First-principles data

Calculations on an O atom (bonded to 2 Si at 1.60 to 1.61 Å with an angle of 148°; 4.8 Å from the defect's centre; 2.5 Å into the amorphous SiO2 from the interface) at an O vacancy (charge 0; 5.4 Å into the amorphous SiO2 from the interface) in a stack of SiO2/4H-SiC(1-100) with HSE06 (remark: one small model of the interface) yield a ground-state intrinsic atomic orbital charge q_IAO of O of -0.92 e.

Calculations on an Al antisite on the N site in w-aluminium nitride (net spin 1 μB at charge -1 and 0 μB at charge -2) with HISS (remark: such values missed their lab check) yield a full width at half maximum of the emission band at 0 K for electron capture at charge -1 of 0.50 eV and a free-to-bound emission linewidth at 0 K (hole capture in charge state -2) of 0.50 eV.

Calculations on W on the Ti site in rutile (titania) (charge 0, spin 1, about Cs symmetry, nucleus: W with 6 O at 1.87 to 1.99 Å, part of the defect, 3.61 Å from the atom with the most spin) with DD-PBE0 on HSE06 geometries (remark: transition-metal guests' couplings missed their lab check; the orbital term is left out, and may be large; the isotropic part lacks core polarization) yield an anisotropic ¹⁸³W hyperfine coupling constant b (A∥ = a + 2b) of -13.0 MHz.

Calculations on Bi on the Ru site in ruthenium monoaluminide (Pm-3m) (rich limits set by the pure elements or spontaneous vacancies, ignoring other compounds) with RPBE on r2SCAN geometries (remark: not checked against measurements; may not be converged with the cell's size) yield a Bi impurity formation energy in the Ru-rich limit, referenced to bulk Bi of 2.72 eV and a Bi impurity formation energy in the Al-rich limit, referenced to bulk Bi of 1.45 eV.

Calculations on a Hf–Hf defect pair (Hf(Si)–Hf(Si)) in alpha-quartz silicon dioxide (P3_221) (in its lowest form at each charge) with DD-r2SCAN (remark: the supercell may bias an open shell's anisotropy; not checked against measurements) yield a lowest principal value of the force dipole tensor at defect charge q = -1, Fermi level at the top of the valence band (positive when it dilates the crystal) of 4.9 eV, an intermediate principal component of the defect elastic dipole in charge state -1, Fermi energy at the valence-band maximum, positive for a defect that expands the host of 10.9 eV and a largest principal value of the elastic dipole tensor in charge state -1 with the Fermi level at the VBM (positive for lattice expansion) of 17.8 eV.

With optB88-vdW//rev-vdW-DF2, we obtain for the reaction SiI3OCH(CH2N(CH3)2)(CH3)* → dmap* + SiI3* on Ni/Si-terminated NiSi(010) (axes b < a < c) (dmap: 1-dimethylamino-2-propoxide) (remark: the same calculation in rev-vdW-DF2 missed its lab check; the surface itself rearranges; the path may rise further; it probably has a faster way to split; only an estimate, as no saddle converged) an activation energy from the adsorbed reactant of 0.16 eV.

Calculations on aqueous [Rh(NH3)(OH)(H2O)4]²⁺ (octahedral, singlet) with B3LYP-D4/C-PCM with 12 explicit outer waters yield an average Rh–NH3 bond length of 2.032 Å, an average Rh–OH bond length of 2.007 Å, an average Rh–O distance to the coordinated water molecules of 2.074 Å, a number of H-bonds donated to outer-shell waters of 8 and a hydrogen-bond number N_HB (donor: outer waters, acceptor: solute) of 3.

Calculations on an In atom (bonded to 6 O at 2.12 to 2.31 Å) in amorphous InGaZnO_x (In/Ga/Zn molar ratio 5/1/3) (defect-free, quenched sample 6) with LAK on r2SCAN geometries (remark: such values missed their lab check, which had only other elements; a learned potential made the glass; the sign means little, as η is near 1) yield a ¹¹⁵In NMR quadrupolar coupling parameter C_Q of 180 MHz.

With HSE06-D3(BJ)//r2SCAN+rVV10, we obtain for the reaction Cr(CH3)2* + F* + CH4(g) → Cr(CH3)3* + HF(g) at a top Cr atom (originally bonded to 5 F) on CrF3(01-12) slab at its fivefold-coordinated site (1.27 nm² cell) (remark: not checked against measurements; a state may be metastable; includes a rearrangement of the surface) an energy of reaction for ligand uptake of 3.52 eV.

With r²SCAN, we obtain for an O atom (bonded to 4 In; 3.82 Å from the defect) at interstitial H (charge +1; as a hydroxyl; nearest metals Zn at 2.4 Å, In at 2.6 Å, In at 2.7 Å, In at 2.7 Å and Zn at 3.0 Å) in non-crystalline In-Zn oxide of metal composition In:Zn = 2:1 (remark: not checked against measurements; a learned potential made the glass; includes a lasting rearrangement of the glass; without the cell's charged background, about 0.2 eV higher per unit of positive charge; with the core hole its sign may differ) an initial-state chemical shift of the O 1s binding energy from its mean in the defect-free film of 0.33 eV and an initial-state O 1s core-level binding energy shift relative to the same atom in the defect-free structure of 0.09 eV.

Calculations on a vacancy–In defect pair (V(Zn)–In(Zn)) in wurtzite zinc(II) oxide (in its lowest form at each charge) with HSEsol (remark: not checked against measurements) yield a V_rel (q = 0) of 6.2 Å3, a formation energy sensitivity to equibiaxial tensile strain in the (001) plane for the defect with charge 0, ∂E_form/∂ε of -138 meV/%, a minimum ∂E_form/∂ε over orientations, uniaxial tension along [100] with lateral relaxation, charge state 0 of -42 meV/% and a strain derivative of the defect formation energy for uniaxial stress along [100] (tensile strain positive), charge state 0, maximum over defect orientations of -33 meV/%.

With r²SCAN, we obtain for a H–vacancy defect pair (H(i)–V(Be)) in bromellite (beryllia) (charge -1, Cs symmetry, local vibrational mode: the highest of 3, mainly a stretch of O-H) a harm. freq. of 3231 cm^-1, a harmonic wavenumber with deuterium substituted for the hydrogen atom of the defect of 2353 cm^-1 and a harmonic frequency ω with an O atom 1.00 Å away from the defect's H labeled as ¹⁸O instead of ¹⁶O of 3221 cm^-1.